First-principles data

r2SCAN gives the indium–vacancy pair moving on the calcium sublattice in fluorite-type CaF₂ (1- charge state) (remark: this method missed its lab check) a migration barrier (in all three dimensions) of 2.41 eV.
RPA+ on r2SCAN's orbitals gives Brᵢ diffusion in ordered zinc-blende Si₀.₅Ge₀.₅ (1- charge state) (remark: r2SCAN's gap at that k-point is only 0.33 eV in one structure, and the RPA is unsure at small gaps; not checked against measurements) a migration barrier (in all three dimensions) of 1.30 eV.
r2SCAN gives Pdᵢ diffusion in zinc-blende BN (#216) (2+ charge state, unpaired electrons: 2) (remark: If the spin changes on the way, to 0 unpaired electrons, the barrier in r2SCAN could be as low as 2.29 eV; In HSE06 the form with 0 unpaired electrons is 0.10 eV lower, and its own barrier is 2.36 eV) a migration barrier (in all three dimensions) of 2.39 eV.
HSE06 predicts that Ag migration by the interstitial mechanism in InGaZnO4 (P2/m) (ordered crystalline, charge +1) has a migration barrier (along [0 1 0]) of 0.37 eV.
CCSD(T) embedded in RPA+ gives B migration by the interstitial mechanism in SnO2 (rutile, charge +3) (remark: this method missed its lab check) a migration barrier (along [0 0 1]) of 1.03 eV.
RPA+ on HSE06's orbitals predicts that Nᵢ diffusion in zinc-blende BAs (1- charge state) (remark: HSE06's own value at that k-point differs by 0.38 eV from that with the cell's usual sampling, so the defect's levels disperse or its state differs; this method missed its lab check) has a migration barrier (in all three dimensions) of 1.51 eV.
HSE06 gives Cᵢ diffusion in AlAs (neutral charge state, unpaired electrons: 2) (remark: The search reached its limit of time before it had tried every likely hop, so a lower path is likelier than usual; If the spin changes on the way, to 0 unpaired electrons, the barrier in r2SCAN could be as low as 0.93 eV; If the spin changes on the way, to 0 unpaired electrons, the barrier in HSE06 could be as low as 0.80 eV) a migration barrier (in all three dimensions) of 1.57 eV.
HSE06 predicts that P migration by the interstitial mechanism in InGaAs2 (P-4m2) (ordered zinc-blende, charge +1) has a migration barrier (within the (0 0 1) plane) of 0.84 eV.
RPA+ on HSE06's orbitals predicts that the nitrogen–vacancy pair moving on the oxygen sublattice in bixbyite Y₂O₃ (1- charge state) (remark: At the highest saddle the closed shell isn't the lowest electronic state; The program warned of excitonic_instability and gap_may_close; this method missed its lab check) has a migration barrier (in all three dimensions) of 2.52 eV.
r2SCAN gives Brᵢ diffusion in MgO (1- charge state) a migration barrier (in all three dimensions) of 1.92 eV.
r2SCAN predicts that Tiᵢ diffusion in garnet Al₅Y₃O₁₂ (#230) (2+ charge state, unpaired electrons: 2) has a migration barrier (in all three dimensions) of 0.90 eV.
HSE06 predicts that Hᵢ diffusion in orthorhombic Si₂N₂O (1+ charge state) (remark: this method missed its lab check) has a migration barrier (along [0 0 1]) of 1.59 eV.
r2SCAN predicts that Asᵢ diffusion in Ge (neutral charge state, unpaired electrons: 1) has a migration barrier (in all three dimensions) of 0.09 eV.
RPA+ on r2SCAN's orbitals predicts that the sulfur–vacancy pair moving on the silicon sublattice in 3C-SiC (neutral charge state, unpaired electrons: 2) (remark: r2SCAN's own value at that k-point differs by 0.31 eV from that with the cell's usual sampling, so the defect's levels disperse or its state differs; The program warned of lost_moment; this method missed its lab check) has a migration barrier (in all three dimensions) of 4.94 eV.
HSE06 predicts that H migration by the interstitial mechanism in ZrO2 (tetragonal, charge -1) (remark: this method missed its lab check) has a migration barrier (in all three dimensions) of 1.07 eV.
r2SCAN predicts that Pᵢ diffusion in GaN (3+ charge state) has a migration barrier (within the (0 0 1) plane) of 0.99 eV and a upper bound on the migration barrier (in all three dimensions) of 1.51 eV.